Computed values

| compound | space group | functional | perceptual lightness L* | CIELAB a* | colour coordinate b* | chroma C* |
|---|---|---|---|---|---|---|
| NaCl-type PuAs | - | r2SCAN+rVV10 | 66 | -2 | 1 | 3 |
| Ca₃YHf₂As₆ | C2/m | r2SCAN | 70 | -6 | 11 | 13 |
| Sr₃Rh | Cmcm | r2SCAN+rVV10 | 76 | 3 | 0.00 | 3 |
| LaCuAu4Ga2 | R-3m | r2SCAN | 83 | -1 | 9 | 9 |
| MgPtAgIn | F4̄3m | r2SCAN | 73 | 24 | -3 | 24 |
| Sr₂MgPt₃Al₄ | P4̄m2 | r2SCAN | 85 | 0.00 | 9 | 9 |
| Zr₄AuGa₃ | Pmm2 | r2SCAN | 71 | 4 | 2 | 4 |
| BiU₂N₂ | I4/mmm | r2SCAN | 73 | -4 | 2 | 4 |
| Hf₂SbAs | R3m | r2SCAN | 76 | -1 | 0.00 | 1 |
| ScZr₂Cu | I4/mmm | r2SCAN | 79 | 3 | 0.00 | 3 |
| Ca₃LaSe₄ | Cmmm | r2SCAN+rVV10 | 39 | -2 | -11 | 11 |
| Al₃C | R3̄m | r2SCAN | 82 | -1 | 1 | 2 |